Relaxed structures from a DFT study of interstitial H in amorphous In-Mg oxide (In:Mg = 5:1)

They can include metastable forms and reference structures, such as a clean host or a free molecule. Learned potentials proposed many of the starting structures, and made any amorphous part.

A periodic cell (HIn50Mg10O85, charge +1), relaxed in HSE06:
146
Lattice="12.4123 0 0 0 12.4123 0 0 0 12.4123" pbc="T T T"
In 11.495 2.382 0.119
Mg 2.181 5.283 0.181
O 5.512 10.088 0.172
O 7.164 0.291 0.291
O 5.077 2.767 0.502
Mg 9.409 7.923 0.781
In 3.586 11.023 0.829
O 6.922 4.789 0.887
In 10.185 11.419 0.926
In 3.022 2.221 1.021
O 3.806 5.837 1.149
O 0.015 11.343 1.074
O 9.578 5.877 1.232
In 5.724 6.612 1.315
O 0.878 1.889 1.412
O 7.552 7.822 1.571
In 8.923 3.643 1.704
In 0.082 9.252 1.68
O 2.174 9.649 1.667
In 11.634 5.64 1.774
O 10.357 9.428 1.768
O 11.059 3.473 1.866
O 1.26 4.901 2.043
O 8.027 10.736 2.007
In 6.33 9.53 2.116
O 2.989 0.318 2.349
In 7.661 0.33 2.388
O 7.461 2.356 2.383
In 5.765 3.613 2.404
O 9.827 0.359 2.476
In 0.957 0.072 2.568
O 12.181 7.441 2.634
O 4.671 10.679 2.598
O 3.646 3.361 2.791
Mg 8.253 6.251 2.803
O 4.897 7.974 2.807
In 3.005 5.635 2.997
In 0.437 3.262 3.178
O 6.283 5.637 3.26
In 3.238 9.099 3.349
In 9.056 9.371 3.413
O 8.767 4.529 3.711
O 9.331 7.415 3.923
O 12.33 1.364 3.991
O 0.242 11.01 3.973
In 4.277 12.122 3.975
O 11.705 4.942 4.076
O 2.128 7.446 4.074
O 7.003 9.266 4.192
In 10.822 12.209 4.216
O 6.48 12.343 4.305
Mg 5.969 7.531 4.448
O 5.794 3.072 4.642
In 0.009 6.848 4.602
In 3.667 3.189 4.94
O 3.649 5.306 4.886
O 3.199 10.524 4.909
O 9.479 10.781 4.86
O 1.466 3.271 5.185
In 10.146 4.101 5.221
In 7.161 4.519 5.191
O 3.753 1.112 5.286
In 6.669 1.466 5.749
O 7.089 6.523 5.699
In 7.411 10.665 5.705
O 8.395 2.668 5.781
In 1.32 10.702 5.786
In 2.99 6.999 5.99
In 9.123 7.341 5.973
O 11.287 7.916 5.973
In 0.255 1.718 6.105
O 4.832 8.023 6.066
O 10.981 0.196 6.221
O 1.037 6.24 6.527
O 11.031 2.923 6.649
O 9.438 5.424 6.665
O 8.671 9.183 6.692
O 1.44 0.13 6.906
O 2.161 8.895 6.861
Mg 10.257 10.393 6.885
O 7.884 0.001 6.994
O 3.552 3.206 7.108
In 9.497 1.38 7.162
In 1.799 4.36 7.179
O 12.237 10.28 7.243
In 3.374 1.044 7.336
In 5.841 6.507 7.407
In 4.198 9.531 7.423
O 6.209 10.274 7.445
O 5.579 1.363 7.521
O 6.604 4.457 7.515
In 0.263 8.16 7.471
O 3.826 5.967 7.636
O 0.839 2.647 8.061
O 3.795 11.482 8.156
Mg 5.928 12.013 8.335
In 8.536 4.847 8.445
Mg 7.826 9.297 8.429
O 7.49 7.184 8.504
In 5.203 3.189 8.592
In 0.185 11.931 8.587
O 10.915 0.728 8.845
O 9.137 2.824 8.806
In 11.283 2.979 8.918
O 9.73 10.164 8.934
H 8.105 0.2 9.098
O 4.157 8.253 9.183
O 1.735 4.877 9.254
O 3.628 1.744 9.41
O 10.716 5.053 9.48
O 12.395 7.844 9.474
In 3.418 6.228 9.653
O 4.812 4.757 9.974
O 8.258 0.26 10.051
In 1.846 2.656 10.104
O 1.387 0.376 10.181
In 0.169 5.839 10.21
Mg 10.054 11.879 10.171
In 3.37 12.057 10.164
O 6.973 9.332 10.259
O 12.295 10.593 10.279
O 5.565 11.914 10.301
O 6.493 2.582 10.388
O 7.929 5.165 10.495
In 10.684 9.102 10.496
Mg 8.428 2.218 10.555
In 7.468 7.254 10.592
O 12.274 2.931 10.723
In 4.929 9.001 10.923
In 1.323 8.846 10.962
O 2.064 6.822 11.157
O 2.983 10.112 11.205
O 9.448 7.503 11.258
In 6.046 4.304 11.52
In 9.841 5.254 11.486
In 7.298 11.029 11.466
O 5.664 7.097 11.627
O 9.385 10.544 11.637
Mg 0.243 12.008 11.614
In 5.599 1.169 11.67
O 10.894 0.467 11.86
O 2.447 3.497 11.896
O 9.431 3.183 12.05
O 11.891 5.452 12.101
O 12.087 8.602 12.135
O 3.63 0.41 12.167

A periodic cell (HIn50Mg10O85, charge +1), relaxed in r2SCAN:
146
Lattice="12.4123 0 0 0 12.4123 0 0 0 12.4123" pbc="T T T"
In 11.458 2.386 0.113
Mg 2.16 5.295 0.164
O 5.519 10.087 0.165
O 7.119 0.285 0.348
O 5.076 2.773 0.524
Mg 9.445 7.952 0.732
In 3.599 11.023 0.799
O 6.967 4.765 0.901
In 10.154 11.431 0.908
In 3.017 2.247 1.015
O 12.405 11.374 1.03
O 3.811 5.804 1.119
O 9.572 5.899 1.227
In 5.715 6.633 1.282
O 0.869 1.908 1.362
O 7.576 7.84 1.517
In 8.884 3.596 1.696
In 0.073 9.298 1.7
O 2.165 9.693 1.654
In 11.616 5.669 1.791
O 10.353 9.444 1.769
O 11.036 3.482 1.886
O 1.256 4.942 2.01
O 8.05 10.735 2.031
In 6.338 9.523 2.087
In 7.665 0.323 2.421
O 2.985 0.369 2.39
In 5.752 3.679 2.427
In 0.941 0.086 2.533
O 9.839 0.385 2.478
O 7.414 2.342 2.457
O 4.689 10.701 2.582
O 12.147 7.49 2.657
O 3.605 3.393 2.807
Mg 8.236 6.239 2.764
O 4.836 7.983 2.776
In 2.99 5.709 2.98
In 0.475 3.282 3.133
O 6.273 5.729 3.199
In 3.218 9.141 3.348
In 9.066 9.325 3.41
O 8.737 4.5 3.717
O 9.365 7.35 3.926
O 0.25 10.987 3.942
O 12.362 1.396 3.957
O 11.739 5.002 4.046
In 4.278 12.129 3.953
O 2.079 7.508 4.074
O 6.994 9.179 4.152
In 10.821 12.207 4.226
Mg 5.892 7.449 4.412
O 6.551 12.257 4.387
O 5.779 3.232 4.624
In 12.344 6.94 4.637
In 3.659 3.264 4.947
O 3.673 5.397 4.872
O 3.239 10.56 4.931
O 9.523 10.709 4.893
In 10.204 4.092 5.123
O 1.495 3.331 5.176
O 4.119 1.162 5.333
In 7.26 4.483 5.354
In 6.423 1.517 5.656
O 6.988 6.503 5.715
In 7.349 10.581 5.678
O 8.289 2.483 5.788
In 1.346 10.734 5.789
In 2.96 7.063 5.988
In 9.006 7.257 5.96
In 0.264 1.788 6.084
O 11.177 8.018 6.07
O 4.835 8.062 6.092
O 11.036 0.318 6.181
O 0.973 6.28 6.52
O 11.021 3.006 6.635
O 9.268 5.293 6.571
O 8.549 9.095 6.661
Mg 10.319 10.014 6.741
O 1.471 0.21 6.812
O 2.165 8.908 6.855
O 3.589 3.145 7.104
In 9.521 1.429 7.167
In 1.858 4.405 7.208
O 12.25 10.303 7.218
O 8.217 12.128 7.192
In 3.474 0.952 7.354
In 4.242 9.608 7.434
O 6.581 4.443 7.546
In 5.766 6.51 7.455
In 0.297 8.173 7.504
O 6.228 10.422 7.516
O 5.74 1.269 7.606
O 3.715 5.922 7.618
H 8.721 11.556 7.811
O 0.825 2.694 8.056
O 3.419 11.377 8.151
Mg 7.786 9.234 8.428
In 8.514 4.855 8.502
O 7.507 7.122 8.506
In 0.191 11.959 8.535
In 5.226 3.138 8.627
Mg 6.57 12.2 8.64
O 10.906 0.747 8.844
O 9.115 2.818 8.827
O 9.707 10.135 8.824
In 11.269 3.005 8.927
O 4.303 8.179 9.108
O 1.731 4.887 9.281
O 3.648 1.728 9.41
O 10.661 5.078 9.461
O 12.356 7.838 9.492
In 3.424 6.23 9.685
O 8.085 0.128 9.995
O 4.842 4.768 9.953
In 1.839 2.65 10.091
Mg 9.915 11.894 10.087
In 3.33 12.036 10.146
O 1.347 0.418 10.165
In 0.141 5.833 10.22
O 12.323 10.571 10.24
O 6.993 9.32 10.257
O 5.466 11.865 10.319
O 6.477 2.544 10.4
Mg 8.398 2.038 10.533
O 7.892 5.159 10.545
In 10.677 9.107 10.456
In 7.457 7.249 10.619
O 12.264 2.987 10.732
In 4.937 9.033 10.884
In 1.29 8.866 10.988
O 2.051 6.844 11.166
O 9.462 7.487 11.22
O 2.996 10.08 11.192
In 7.322 11.066 11.44
In 6.048 4.279 11.536
In 9.816 5.232 11.509
O 5.619 7.094 11.608
O 9.409 10.501 11.608
Mg 0.179 12.03 11.562
In 5.557 1.141 11.688
O 10.82 0.478 11.815
O 2.472 3.52 11.866
O 9.397 3.141 12.042
O 11.879 5.438 12.114
O 3.561 0.425 12.173
O 12.049 8.595 12.162

A periodic cell (HIn50Mg10O85, charge +1), relaxed in HSE06:
146
Lattice="12.4123 0 0 0 12.4123 0 0 0 12.4123" pbc="T T T"
In 11.46 2.381 0.109
Mg 2.185 5.287 0.16
O 5.509 10.078 0.171
O 7.098 0.258 0.364
O 5.071 2.769 0.524
Mg 9.412 7.936 0.748
In 3.598 11.016 0.796
O 6.952 4.762 0.887
In 10.166 11.422 0.91
In 3.015 2.239 1.017
O 12.403 11.365 1.04
O 3.798 5.842 1.137
O 9.57 5.884 1.235
In 5.715 6.631 1.293
O 0.866 1.905 1.368
O 7.563 7.839 1.541
In 8.892 3.617 1.691
In 0.073 9.28 1.661
O 2.159 9.699 1.659
In 11.625 5.671 1.773
O 10.35 9.43 1.758
O 11.039 3.489 1.868
O 1.254 4.929 2.009
In 6.332 9.531 2.099
O 8.039 10.732 2.051
In 7.674 0.324 2.422
O 2.97 0.373 2.396
O 7.435 2.346 2.429
In 5.762 3.668 2.421
In 0.933 0.088 2.537
O 9.838 0.342 2.491
O 12.165 7.483 2.639
O 4.685 10.713 2.574
O 3.622 3.388 2.801
Mg 8.23 6.238 2.785
O 4.853 8.002 2.787
In 2.981 5.686 2.983
In 0.46 3.275 3.124
O 6.269 5.716 3.185
In 3.217 9.135 3.333
In 9.063 9.337 3.404
O 8.75 4.497 3.742
O 9.349 7.369 3.925
In 4.258 12.124 3.947
O 12.352 1.404 3.951
O 11.753 5.016 4.041
O 0.25 11.024 3.967
O 2.098 7.499 4.073
O 7.001 9.191 4.168
In 10.826 12.195 4.235
Mg 5.908 7.461 4.413
O 6.548 12.262 4.391
O 5.777 3.222 4.621
In 12.382 6.945 4.619
In 3.655 3.254 4.939
O 3.643 5.379 4.871
O 3.204 10.561 4.89
O 9.531 10.696 4.899
In 10.231 4.155 5.142
O 1.493 3.313 5.172
O 4.109 1.151 5.332
In 7.265 4.451 5.357
In 6.399 1.507 5.661
O 6.997 6.473 5.696
In 7.361 10.581 5.687
O 8.245 2.48 5.821
In 1.348 10.746 5.794
In 9.004 7.264 5.946
In 2.978 7.06 5.987
O 11.21 7.998 6.049
In 0.252 1.788 6.079
O 4.845 8.057 6.112
O 11.022 0.344 6.171
O 1.004 6.277 6.511
O 11.007 3.012 6.618
O 9.282 5.324 6.595
O 8.56 9.086 6.673
O 1.46 0.214 6.826
O 2.174 8.909 6.845
Mg 10.322 10.007 6.752
O 3.583 3.147 7.095
In 9.516 1.441 7.156
In 1.853 4.394 7.199
O 12.255 10.305 7.214
O 8.224 12.131 7.199
In 3.466 0.952 7.352
In 5.785 6.491 7.431
In 0.311 8.173 7.486
In 4.25 9.592 7.473
O 6.232 10.421 7.51
O 5.723 1.275 7.608
O 6.588 4.438 7.559
O 3.749 5.935 7.62
H 8.72 11.566 7.822
O 0.806 2.707 8.05
O 3.446 11.382 8.152
Mg 7.779 9.241 8.431
In 8.519 4.841 8.501
O 7.469 7.138 8.511
In 0.182 11.958 8.541
In 5.212 3.138 8.628
Mg 6.56 12.208 8.644
O 10.907 0.746 8.837
O 9.129 2.819 8.824
O 9.707 10.126 8.838
In 11.271 3.001 8.931
O 4.243 8.204 9.154
O 1.727 4.891 9.265
O 3.623 1.734 9.393
O 10.676 5.07 9.467
O 12.377 7.839 9.469
In 3.422 6.22 9.67
O 8.085 0.135 10.003
O 4.827 4.753 9.969
In 1.829 2.645 10.094
Mg 9.913 11.902 10.089
In 3.337 12.042 10.148
O 1.352 0.405 10.165
In 0.148 5.842 10.212
O 12.319 10.573 10.23
O 6.98 9.327 10.263
O 5.467 11.892 10.327
O 6.472 2.543 10.407
Mg 8.394 2.047 10.521
O 7.906 5.17 10.529
In 10.678 9.12 10.469
In 7.46 7.256 10.61
O 12.263 2.969 10.731
In 4.936 9.016 10.91
In 1.308 8.859 10.952
O 2.056 6.834 11.15
O 9.452 7.501 11.232
O 2.989 10.085 11.196
In 7.319 11.073 11.431
In 6.055 4.275 11.527
In 9.819 5.234 11.5
O 5.648 7.098 11.623
O 9.407 10.52 11.611
Mg 0.18 12.017 11.561
In 5.565 1.141 11.707
O 10.834 0.477 11.833
O 2.461 3.505 11.87
O 9.402 3.152 12.041
O 11.862 5.467 12.097
O 12.076 8.611 12.128
O 3.572 0.416 12.18

A periodic cell (HIn50Mg10O85, charge +1), relaxed in r2SCAN:
146
Lattice="12.4123 0 0 0 12.4123 0 0 0 12.4123" pbc="T T T"
In 11.438 2.387 0.091
Mg 2.222 5.231 0.215
O 5.523 10.106 0.162
O 7.12 0.304 0.291
O 5.065 2.708 0.508
Mg 9.403 7.929 0.804
In 3.569 10.994 0.783
O 6.92 4.77 0.902
In 10.148 11.43 0.908
In 3.012 2.19 1.015
O 0.014 11.347 1.009
O 3.845 5.757 1.177
O 0.853 1.893 1.347
O 9.549 5.89 1.266
In 5.728 6.616 1.318
O 7.56 7.831 1.599
O 2.158 9.571 1.587
In 8.894 3.643 1.708
In 11.607 5.691 1.804
In 0.048 9.303 1.787
O 10.339 9.446 1.793
O 11.039 3.492 1.859
O 1.252 4.955 2.019
O 8.047 10.738 2.001
In 6.331 9.542 2.105
O 2.976 0.327 2.353
In 7.652 0.338 2.379
O 7.444 2.362 2.414
In 5.737 3.623 2.404
In 0.929 0.085 2.524
O 9.844 0.358 2.498
O 4.632 10.653 2.564
O 12.128 7.486 2.719
O 3.598 3.357 2.8
Mg 8.255 6.272 2.837
O 4.869 7.97 2.808
In 2.995 5.664 3.025
In 0.436 3.301 3.099
O 6.287 5.679 3.269
In 3.206 9.103 3.333
In 9.062 9.371 3.448
O 8.739 4.546 3.708
O 12.323 1.405 3.916
In 4.298 12.112 3.937
O 9.386 7.402 3.983
O 0.277 10.976 3.956
O 11.69 4.982 4.075
O 2.09 7.46 4.082
O 7.003 9.262 4.195
O 6.503 12.308 4.243
In 10.846 12.204 4.254
Mg 5.933 7.519 4.45
O 5.791 3.112 4.604
In 12.319 6.911 4.69
In 3.685 3.204 4.944
O 3.701 5.348 4.909
O 3.241 10.523 4.914
O 9.59 10.721 4.935
O 1.503 3.381 5.128
In 10.113 4.106 5.196
In 7.144 4.53 5.22
O 4.068 1.129 5.31
In 6.598 1.455 5.701
O 7.041 6.535 5.727
In 7.413 10.683 5.714
O 8.36 2.692 5.779
In 1.383 10.712 5.842
In 0.267 1.881 5.972
In 2.969 7.037 5.99
In 9.037 7.319 6.024
O 4.839 8.048 6.105
O 11.265 8.129 6.118
O 11.107 0.314 6.243
O 0.972 6.257 6.55
O 1.523 0.294 6.633
O 11.02 2.996 6.658
O 9.432 5.421 6.679
O 8.596 9.168 6.697
O 7.915 0.037 6.827
O 2.166 8.879 6.85
Mg 10.382 10.053 6.863
O 3.555 3.145 7.105
In 9.467 1.397 7.158
In 1.855 4.383 7.199
In 3.513 0.949 7.324
In 4.272 9.605 7.438
O 6.55 4.473 7.511
In 5.775 6.525 7.451
O 6.247 10.414 7.541
O 12.355 10.407 7.456
O 5.671 1.325 7.604
O 3.719 5.92 7.634
In 0.34 8.149 7.579
O 0.793 2.581 8.061
O 3.351 11.355 8.087
In 0.196 0 8.277
In 8.478 4.86 8.462
O 7.508 7.14 8.507
Mg 7.826 9.271 8.455
Mg 6.62 12.224 8.54
In 5.211 3.154 8.608
O 9.075 2.832 8.813
O 10.805 0.772 8.877
In 11.217 3.047 8.904
O 9.821 9.986 8.914
O 4.302 8.171 9.121
O 1.731 4.835 9.269
O 3.614 1.698 9.415
H 0.07 10.331 9.4
O 10.661 5.088 9.485
O 0.028 7.804 9.578
In 3.435 6.211 9.687
O 8.082 0.084 9.933
O 4.825 4.736 9.977
Mg 9.881 11.793 10.012
O 1.289 0.358 10.079
In 1.839 2.64 10.089
In 3.302 11.989 10.091
In 0.152 5.753 10.254
O 7.016 9.304 10.275
O 5.446 11.831 10.256
O 6.471 2.515 10.379
O 12.349 10.434 10.361
Mg 8.393 1.996 10.515
O 7.866 5.141 10.524
In 7.418 7.221 10.613
In 10.651 8.969 10.568
O 12.256 2.983 10.702
In 4.955 9.044 10.882
O 2.088 6.721 11.229
In 1.361 8.704 11.214
O 2.976 10.033 11.19
O 9.402 7.432 11.303
In 7.321 11.064 11.424
In 6.054 4.231 11.535
In 9.783 5.215 11.512
Mg 0.18 12.044 11.54
In 5.514 1.1 11.623
O 5.602 7.109 11.638
O 9.421 10.483 11.612
O 10.826 0.462 11.808
O 2.46 3.474 11.879
O 9.38 3.135 12.038
O 3.505 0.377 12.118
O 11.833 5.42 12.132
O 12.031 8.518 12.252

A periodic cell (HIn50Mg10O85, charge +1), relaxed in HSE06:
146
Lattice="12.4123 0 0 0 12.4123 0 0 0 12.4123" pbc="T T T"
In 11.445 2.378 0.089
Mg 2.229 5.231 0.217
O 5.51 10.098 0.17
O 7.103 0.273 0.311
O 5.057 2.709 0.504
Mg 9.366 7.907 0.822
In 3.566 10.995 0.791
O 6.897 4.771 0.886
In 10.158 11.421 0.913
In 3.007 2.186 1.016
O 0.007 11.338 1.022
O 3.815 5.812 1.197
O 9.546 5.875 1.268
In 5.719 6.609 1.335
O 0.852 1.89 1.36
O 7.538 7.823 1.619
O 2.152 9.604 1.627
In 8.902 3.656 1.7
In 0.052 9.275 1.733
O 11.041 3.496 1.841
In 11.61 5.684 1.792
O 10.338 9.425 1.775
O 1.245 4.937 2.028
O 8.041 10.729 2.019
In 6.327 9.549 2.113
O 2.966 0.33 2.355
In 7.657 0.333 2.386
O 7.462 2.363 2.382
In 5.745 3.604 2.39
In 0.927 0.08 2.53
O 9.838 0.313 2.517
O 4.638 10.667 2.562
O 12.146 7.474 2.699
O 3.617 3.357 2.792
Mg 8.245 6.266 2.846
O 4.891 7.988 2.829
In 2.982 5.643 3.033
In 0.417 3.292 3.101
O 6.283 5.646 3.26
In 3.214 9.103 3.333
In 9.063 9.386 3.44
O 8.751 4.544 3.716
O 12.317 1.411 3.916
In 4.289 12.115 3.935
O 9.358 7.421 3.973
O 0.278 11.02 3.993
O 11.687 4.986 4.081
O 2.11 7.453 4.085
O 7.013 9.29 4.214
O 6.496 12.335 4.24
In 10.852 12.193 4.266
Mg 5.953 7.559 4.467
O 5.788 3.094 4.601
In 12.359 6.903 4.67
In 3.681 3.193 4.937
O 3.672 5.33 4.911
O 3.217 10.532 4.884
O 9.6 10.705 4.944
O 1.497 3.362 5.133
In 10.114 4.136 5.218
In 7.136 4.517 5.185
O 4.026 1.122 5.306
In 6.606 1.458 5.707
O 7.047 6.513 5.708
In 7.435 10.682 5.735
O 8.349 2.709 5.792
In 1.389 10.726 5.846
In 0.256 1.874 5.975
In 2.99 7.036 5.991
In 9.04 7.32 6.003
O 4.85 8.051 6.131
O 11.295 8.103 6.094
O 11.091 0.341 6.231
O 1.006 6.253 6.538
O 1.509 0.293 6.667
O 11.016 3.003 6.655
O 9.44 5.447 6.701
O 8.605 9.149 6.711
O 7.917 0.05 6.822
O 2.175 8.885 6.839
Mg 10.387 10.028 6.87
O 3.555 3.153 7.098
In 9.473 1.407 7.151
In 1.85 4.37 7.189
In 3.511 0.952 7.322
In 5.794 6.498 7.427
O 12.352 10.406 7.449
O 6.555 4.464 7.519
In 4.282 9.592 7.485
O 6.257 10.414 7.546
O 5.665 1.333 7.595
O 3.754 5.941 7.639
In 0.359 8.144 7.551
O 0.784 2.597 8.06
O 3.388 11.364 8.098
In 0.202 12.401 8.302
In 8.475 4.839 8.452
O 7.462 7.154 8.515
Mg 7.814 9.266 8.46
Mg 6.614 12.234 8.542
In 5.2 3.153 8.606
O 9.093 2.831 8.808
O 10.813 0.765 8.869
In 11.227 3.044 8.907
O 9.811 9.97 8.926
O 4.224 8.205 9.179
O 1.731 4.84 9.254
O 3.592 1.705 9.396
H 12.411 10.32 9.354
O 10.687 5.077 9.492
O 0.054 7.803 9.544
In 3.437 6.199 9.677
O 8.084 0.091 9.935
O 4.818 4.723 9.986
Mg 9.876 11.79 10.001
O 1.298 0.347 10.09
In 1.834 2.645 10.093
In 3.316 12.001 10.1
In 0.163 5.763 10.245
O 7 9.305 10.286
O 12.317 10.449 10.313
O 5.454 11.864 10.266
O 6.471 2.514 10.385
Mg 8.396 2.004 10.501
O 7.887 5.151 10.504
In 7.421 7.223 10.609
In 10.638 8.984 10.587
O 12.257 2.964 10.704
In 4.95 9.023 10.918
In 1.378 8.701 11.13
O 2.092 6.716 11.211
O 2.964 10.045 11.206
O 9.395 7.442 11.315
In 7.315 11.071 11.409
In 6.066 4.229 11.522
In 9.794 5.215 11.497
Mg 0.173 12.023 11.537
In 5.529 1.103 11.647
O 9.416 10.504 11.615
O 5.627 7.106 11.654
O 10.84 0.461 11.832
O 2.448 3.469 11.887
O 9.389 3.146 12.034
O 3.524 0.373 12.128
O 11.827 5.457 12.119
O 12.073 8.548 12.199

A periodic cell (HIn50Mg10O85, charge -1), relaxed in r2SCAN:
146
Lattice="12.4123 0 0 0 12.4123 0 0 0 12.4123" pbc="T T T"
In 11.478 2.424 0.126
O 5.638 10.178 0.146
O 7.272 0.36 0.246
Mg 2.186 5.159 0.216
O 5.122 2.822 0.511
Mg 9.389 7.977 0.739
In 3.657 11.095 0.756
O 7.026 4.762 0.937
In 10.089 11.467 0.855
In 3.065 2.22 1.008
O 12.374 11.415 1.039
O 3.837 5.747 1.157
O 9.586 5.939 1.246
In 5.74 6.596 1.324
O 0.898 1.958 1.398
O 2.141 9.586 1.533
O 7.57 7.846 1.593
In 8.894 3.622 1.693
In 11.616 5.694 1.818
In 12.401 9.398 1.847
O 10.307 9.451 1.755
O 11.044 3.498 1.905
O 1.259 4.949 2.048
O 8.042 10.752 2.034
In 6.337 9.545 2.081
O 2.981 0.309 2.326
In 7.651 0.342 2.37
In 5.768 3.643 2.423
In 0.927 0.12 2.514
O 9.826 0.385 2.476
O 7.445 2.354 2.457
O 4.631 10.648 2.544
O 12.149 7.512 2.709
O 3.624 3.35 2.812
Mg 8.254 6.244 2.787
O 4.862 7.957 2.794
In 3.014 5.667 3.018
In 0.455 3.289 3.165
O 6.266 5.681 3.253
In 3.2 9.1 3.276
In 9.031 9.329 3.424
O 8.743 4.53 3.696
O 0.244 10.916 3.859
In 4.276 12.111 3.93
O 12.358 1.364 3.955
O 9.342 7.371 3.959
O 11.701 4.985 4.078
O 2.112 7.473 4.069
O 6.955 9.258 4.165
In 10.813 12.178 4.199
O 6.455 12.313 4.234
Mg 5.92 7.519 4.455
O 5.796 3.117 4.639
In 12.334 6.907 4.681
O 3.16 10.533 4.816
O 3.67 5.346 4.911
O 9.556 10.687 4.889
In 3.68 3.2 4.957
O 1.484 3.306 5.16
In 10.139 4.043 5.162
O 3.95 1.109 5.304
In 7.197 4.499 5.276
In 6.618 1.446 5.698
O 7.008 6.507 5.713
In 7.368 10.663 5.69
O 8.385 2.652 5.764
In 1.342 10.696 5.782
In 2.983 7.064 5.997
In 9.028 7.268 6.009
In 0.254 1.753 6.082
O 11.196 8.015 6.093
O 4.854 8.072 6.14
O 11.033 0.283 6.151
O 0.999 6.273 6.512
O 11.037 2.972 6.646
O 9.353 5.337 6.614
O 8.513 9.12 6.612
O 7.905 0.016 6.789
O 1.463 0.175 6.798
Mg 10.296 9.998 6.809
O 2.186 8.895 6.871
O 3.57 3.156 7.099
In 9.492 1.342 7.166
In 1.834 4.374 7.168
O 12.259 10.297 7.216
In 3.477 0.946 7.34
O 6.59 4.448 7.532
In 5.797 6.499 7.47
O 6.239 10.42 7.544
O 5.668 1.325 7.575
O 3.75 5.928 7.618
In 0.309 8.178 7.557
In 4.273 9.569 7.566
O 0.839 2.641 8.044
O 3.422 11.369 8.147
Mg 7.809 9.266 8.412
In 8.544 4.795 8.472
O 7.548 7.137 8.46
In 0.206 11.986 8.528
Mg 6.65 12.243 8.519
In 5.228 3.146 8.62
O 10.896 0.762 8.78
O 9.109 2.776 8.815
O 9.713 9.897 8.827
In 11.266 2.969 8.905
O 1.715 4.852 9.226
O 4.278 8.139 9.219
O 3.645 1.742 9.394
O 10.679 5.021 9.471
O 12.28 7.744 9.471
In 3.39 6.173 9.665
O 8.178 0.066 9.86
Mg 9.983 11.694 9.934
O 4.838 4.747 9.961
In 1.832 2.619 10.07
In 3.392 12.068 10.137
O 1.37 0.397 10.182
In 0.147 5.815 10.228
O 6.937 9.277 10.242
O 11.895 10.861 10.171
O 5.543 11.986 10.258
O 6.57 2.599 10.385
Mg 8.482 1.941 10.545
O 7.958 5.181 10.5
In 10.875 9.045 10.472
In 7.594 7.283 10.557
O 12.27 2.97 10.718
In 4.95 8.871 11.058
O 2.008 6.579 11.221
O 9.565 7.477 11.261
O 3.025 10.271 11.25
In 7.332 11.082 11.335
In 6.148 4.369 11.506
In 9.846 5.229 11.512
Mg 0.12 12.037 11.544
O 5.848 6.916 11.643
O 9.382 10.439 11.608
In 5.639 1.211 11.657
O 10.787 0.557 11.869
O 2.476 3.444 11.857
In 1.892 8.579 11.902
O 9.412 3.166 12.05
O 11.884 5.406 12.146
O 3.67 0.51 12.162
O 12.297 8.71 12.208
H 3.694 8.107 12.317
